r2SCAN+rVV10 run on β-Si3N4(0001) with 6.0 NH2 and 6.0 NH per nm², reaction Al-N-H* + AlCl3 → Al-N-AlCl2* + HCl (next cycle's ligand exchange; following N-H* + AlMe3 → N-AlMe2* + CH4 and then N-AlMe2* + NH3 → N-AlMe(NH2)* + CH4 and then N-AlMe(NH2)* + NH3 → N-Al(NH2)2* + CH4; the grafted Al is bonded to one N and two NH2 of the surface), 1.50 nm² cell finished: length of the newly formed Al–N bond in the product = 1.79 Å